Calculated properties

compound, space group, functional, result
ScB3O6, "C2, #5", "r2SCAN for the defects, against the other code's G0W0 band edges", p-type pinning level above the G0W0 valence band edge 1.83 eV; n-type doping limit below the G0W0 CBM 1.37 eV
ferroelectric lithium metatantalate, "R3c, #161", "r2SCAN for the defects, against the other code's G0W0 band edges", p-type pinning level above the G0W0 valence band edge 2.39 eV; n-type doping limit below the G0W0 CBM 0.53 eV
B20 RuGe, "P2_13, #198", "r2SCAN for the defects, against the other code's G0W0 band edges", p-type pinning level above the G0W0 valence band edge -1.27 eV; n-type doping limit below the G0W0 CBM -0.29 eV
NaInO2 (sodium indate), "R-3m, #166", "r2SCAN+rVV10 for the defects, against the other code's G0W0 band edges", p-type pinning level above the G0W0 valence band edge 1.29 eV; n-type doping limit below the G0W0 CBM -0.58 eV
orthorhombic TiLa2O5, -, "r2SCAN for the defects, against the other code's G0W0 band edges", p-type pinning level above the G0W0 valence band edge 2.01 eV; n-type doping limit below the G0W0 CBM 0.49 eV
orthorhombic zinc germanium dinitride, -, "r2SCAN for the defects, against the other code's G0W0 band edges", p-type pinning level above the G0W0 valence band edge 1.66 eV; n-type doping limit below the G0W0 CBM -0.23 eV
ZnLa2O4, "P4_2/ncm, #138", "r2SCAN for the defects, against the other code's G0W0 band edges", p-type pinning level above the G0W0 valence band edge 0.14 eV
triclinic CaGe2O5, -, "r2SCAN for the defects, against the other code's G0W0 band edges", p-type pinning level above the G0W0 valence band edge 1.79 eV; n-type doping limit below the G0W0 CBM 0.39 eV
Al3GaAs4, "P-43m, #215", "r2SCAN for the defects, against the other code's G0W0 band edges", p-type pinning level above the G0W0 valence band edge 0.13 eV; n-type doping limit below the G0W0 CBM -0.66 eV
NbLa3O7, "Cmcm, #63", "r2SCAN for the defects, against the other code's G0W0 band edges", p-type pinning level above the G0W0 valence band edge 1.81 eV; n-type doping limit below the G0W0 CBM 0.25 eV
Ba2InGaO5, Imma, "r2SCAN for the defects, against the other code's G0W0 band edges", p-type pinning level above the G0W0 valence band edge 0.75 eV; n-type doping limit below the G0W0 CBM 0.03 eV
SnGeO4, "Cmmm, #65", "r2SCAN for the defects, against the other code's G0W0 band edges", p-type pinning level above the G0W0 valence band edge 1.39 eV; n-type doping limit below the G0W0 CBM -1.72 eV
Al2Ge2O7, "C2/c, #15", "r2SCAN+rVV10 for the defects, against the other code's G0W0 band edges", p-type pinning level above the G0W0 valence band edge 2.76 eV; n-type doping limit below the G0W0 CBM 1.76 eV
zircon-type LuVO4, I41/amd, "r2SCAN for the defects, against the other code's G0W0 band edges", p-type pinning level above the G0W0 valence band edge 1.26 eV; n-type doping limit below the G0W0 CBM -0.55 eV
monoclinic zinc tungsten oxide, -, "r2SCAN for the defects, against the other code's G0W0 band edges", p-type pinning level above the G0W0 valence band edge 1.78 eV; n-type doping limit below the G0W0 CBM 0.00 eV
GaInO3 II, -, "r2SCAN for the defects, against the other code's G0W0 band edges", p-type pinning level above the G0W0 valence band edge 1.63 eV; n-type doping limit below the G0W0 CBM -1.63 eV
Sc2O2(SeO3), P21/c, "r2SCAN for the defects, against the other code's G0W0 band edges", p-type pinning level above the G0W0 valence band edge 1.95 eV; n-type doping limit below the G0W0 CBM 2.42 eV
brownmillerite barium indium oxide, -, "r2SCAN for the defects, against the other code's G0W0 band edges", p-type pinning level above the G0W0 valence band edge 0.65 eV; n-type doping limit below the G0W0 CBM -0.37 eV
brizziite (sodium metaantimonate), -, "r2SCAN for the defects, against the other code's G0W0 band edges", p-type pinning level above the G0W0 valence band edge 2.46 eV; n-type doping limit below the G0W0 CBM -0.56 eV
ordered inverse spinel dimagnesium titanate, -, "r2SCAN for the defects, against the other code's G0W0 band edges", p-type pinning level above the G0W0 valence band edge 2.71 eV; n-type doping limit below the G0W0 CBM 0.47 eV
Y3O4Br, "Cmcm, #63", "r2SCAN for the defects, against the other code's G0W0 band edges", p-type pinning level above the G0W0 valence band edge 1.24 eV; n-type doping limit below the G0W0 CBM -0.17 eV
In2Si2O7, C2/m, "r2SCAN for the defects, against the other code's G0W0 band edges", p-type pinning level above the G0W0 valence band edge 2.22 eV; n-type doping limit below the G0W0 CBM -0.52 eV
Zn2Si2AsP3, "C2, #5", "r2SCAN for the defects, against the other code's G0W0 band edges", p-type pinning level above the G0W0 valence band edge 0.25 eV; n-type doping limit below the G0W0 CBM -0.07 eV
MgCdGe2P4, I-4, "r2SCAN for the defects, against the other code's G0W0 band edges", p-type pinning level above the G0W0 valence band edge 0.65 eV; n-type doping limit below the G0W0 CBM 0.16 eV